[CHGNet 0.3.0+D3(BJ) (machine-learned potential)] ordered Mg0.25Hg0.25Zn0.5Te (Amm2, orthorhombic), +1% biaxial strain in the (010) plane: mean atomic volume = 31 Å3/atom
[r²SCAN] K2PdF3I (Amm2): formation enthalpy = -2.1 eV atom⁻¹